Calculated properties

Calculations on Ca₃SnS₄ in Pmmm with DFT-r2SCAN yield a mean electron mass of 0.45 m_e.

With DFT-r2SCAN, we obtain for CaFe2O4-type strontium scandate a mean electron mass of 0.91 m_e.

Calculations on LuSI in Pmmn with r2SCAN+D4 yield a mean electron mass of 0.72 m_e.

Calculations on Cu2MgSiSe4 in Pmn21 with DFT-r2SCAN yield a mean electron mass of 0.19 m_e.

Calculations on TiSnO3 in R-3 with DFT-r2SCAN yield a mean electron mass of 1.76 m_e.

Calculations on Co2Ge3Te3 in R-3 with r2SCAN+rVV10 yield a mean electron mass of 0.76 m_e.

With DFT-r2SCAN, we obtain for SiI in P6₃/mmc a mean electron mass of 0.33 m_e.

With DFT-r2SCAN, we obtain for enargite-type copper selenophosphate a mean electron mass of 0.13 m_e.

Calculations on Lu₂O₂ICl in P4mm with DFT-r2SCAN yield a mean electron mass of 0.51 m_e.

Calculations on wurtzite boron phosphide with DFT-r2SCAN yield a mean electron mass of 0.34 m_e. In experiments on BP (zincblende, F-43m), the electron mass is 0.67 m_e (300 K).

Calculations on spinel HgAl₂Se₄ with DFT-r2SCAN yield a mean electron mass of 0.08 m_e.

Calculations on potassium calcium iodide in Pnma with r2SCAN+rVV10 yield a mean electron mass of 1.72 m_e.